Computed values

Crystal & Method & Remark & Result \\
\hline
HfSiZrOx glass (Hf:Si:Zr = 39:33:28) & r2SCAN with HSE06's shift & a learned potential made the glass & calculated Tauc gap 5.50 eV; refractive index at 633 nm 1.916 \\
Te0.51Ge0.24In0.19S0.06 glass & r2SCAN & a learned potential made the glass & static dielectric constant 27.0 \\
amorphous Si58B42 oxynitride with 36% N & r2SCAN+rVV10 & a learned potential made the glass & density 2.274 g/cm³; Young's modulus 87.1 GPa; mean coordination of the cations 3.53; mean bond length 1.581 Å; formation energy -2.04 eV/atom \\
In0.82Sn0.1W0.08Ox glass & r2SCAN+rVV10 & a learned potential made the glass & density 6.894 g/cm³; Young's modulus 103 GPa; mean coordination of the cations 5.74; mean bond length 2.132 Å; formation energy -1.83 eV/atom \\
Ta0.54Ge0.22Nb0.18Pb0.06Ox glass & r2SCAN+rVV10 & a learned potential made the glass & density 6.210 g/cm³; Young's modulus 81.6 GPa; mean coordination of the cations 5.42; mean bond length 1.981 Å; formation energy -2.68 eV/atom \\
HfZrTiOx glass (Hf:Zr:Ti = 41:35:24) & r2SCAN+rVV10 & a learned potential made the glass & density 6.873 g/cm³; Young's modulus 137 GPa; mean coordination of the cations 6.37; mean bond length 2.085 Å; formation energy -3.60 eV/atom \\
Ge0.39Se0.35As0.26 glass & r2SCAN with HSE06's shift & a learned potential made the glass; this method failed a lab check: Tauc gap, between like materials & calculated Tauc gap 0.772 eV \\
Bi0.46Al0.4Te0.14Ox glass & r2SCAN with HSE06's shift & a learned potential made the glass & calculated Tauc gap 3.56 eV; refractive index at 633 nm 2.140 \\
Se0.63Sb0.23Ge0.14 glass & r2SCAN with HSE06's shift & a learned potential made the glass & refractive index at 1550 nm 2.836 \\
amorphous In51Si26Sn23 oxide & r2SCAN & a learned potential made the glass & static dielectric constant 11.8 \\
Ta0.61Zr0.22Mg0.17Ox glass & r2SCAN+rVV10 & a learned potential made the glass & density 6.837 g/cm³; Young's modulus 104 GPa; mean coordination of the cations 5.69; mean bond length 2.013 Å; formation energy -3.16 eV/atom \\
ZrSiOx glass (Zr:Si = 72:28) & r2SCAN & a learned potential made the glass & static dielectric constant 16.0 \\
Se0.5Ge0.28Te0.14Ga0.08 glass & r2SCAN & a learned potential made the glass & static dielectric constant 12.0 \\
Se0.72Ge0.19S0.09 glass & r2SCAN with HSE06's shift & a learned potential made the glass & refractive index at 1550 nm 2.423 \\
silicon magnesium oxynitride glass (Si0.75Mg0.25O1.126N0.416) & r2SCAN+rVV10 & a learned potential made the glass & density 2.735 g/cm³; Young's modulus 117 GPa; mean coordination of the cations 4.17; mean bond length 1.777 Å; formation energy -2.41 eV/atom \\
In0.38Ga0.29Si0.18Sn0.15Ox glass & r2SCAN with HSE06's shift & a learned potential made the glass & refractive index at 633 nm 1.922 \\
Al0.5La0.31Ti0.19Ox glass & r2SCAN & a learned potential made the glass & static dielectric constant 15.5 \\
La0.71Al0.2Si0.09Ox glass & r2SCAN+rVV10 & a learned potential made the glass & density 5.535 g/cm³; Young's modulus 89.1 GPa; mean coordination of the cations 5.97; mean bond length 2.329 Å; formation energy -3.58 eV/atom \\
Se0.57As0.2Ge0.17Te0.06 glass & r2SCAN with HSE06's shift & a learned potential made the glass & refractive index at 1550 nm 2.709 \\
amorphous In50Sn29Zn21 oxide & r2SCAN+rVV10 & a learned potential made the glass & density 6.660 g/cm³; Young's modulus 119 GPa; mean coordination of the cations 5.45; mean bond length 2.103 Å; formation energy -1.75 eV/atom \\
indium gallium tin oxide glass (Ga/(In+Ga+Sn) = 0.19, Sn/(In+Ga+Sn) = 0.15) & r2SCAN+rVV10 & a learned potential made the glass & density 6.527 g/cm³; Young's modulus 107 GPa; mean coordination of the cations 5.46; mean bond length 2.100 Å; formation energy -1.82 eV/atom \\
As0.44Se0.33Ge0.16P0.07 glass & r2SCAN with HSE06's shift & a learned potential made the glass; this method failed a lab check: Tauc gap, between like materials & calculated Tauc gap 1.11 eV \\
silicon aluminum oxynitride glass (Si0.8Al0.2O0.361N1.026) & r2SCAN+rVV10 & a learned potential made the glass & density 2.965 g/cm³; Young's modulus 208 GPa; mean coordination of the cations 4.06; mean bond length 1.749 Å; formation energy -1.56 eV/atom \\
amorphous Sn64Zn36 oxide & r2SCAN & a learned potential made the glass & static dielectric constant 14.3 \\
Fe0.44Co0.27Ta0.17Nb0.12 glass & r2SCAN & a learned potential made the glass & density 10.26 g/cm³; mean coordination 12.6; mean bond length 2.677 Å; formation energy 0.0950 eV/atom \\
Te0.63Ge0.37 glass & HSE06 & a learned potential made the glass & calculated gap without tail states 1.20 eV \\
Y0.71Si0.29Ox glass & r2SCAN & a learned potential made the glass & static dielectric constant 14.7 \\
S0.81As0.19 glass & a learned potential & - & density 2.438 g/cm³; number density 36.51 atoms/nm³; mean coordination 2.188 \\
Se0.88Ge0.12 glass & r2SCAN+rVV10 & a learned potential made the glass & density 4.194 g/cm³; Young's modulus 11.6 GPa; mean coordination 2.24; mean bond length 2.367 Å; formation energy -0.0171 eV/atom \\
hafnium lanthanum zirconium oxynitride glass (Hf0.5La0.39Zr0.11O1.475N0.22) & r2SCAN with HSE06's shift & a learned potential made the glass & calculated Tauc gap 3.91 eV; refractive index at 633 nm 2.174 \\
Zn0.52Ga0.32Sn0.16Ox glass & r2SCAN with HSE06's shift & a learned potential made the glass & refractive index at 633 nm 2.003 \\
Al0.9Hf0.1Ox glass & r2SCAN & a learned potential made the glass & static dielectric constant 9.38 \\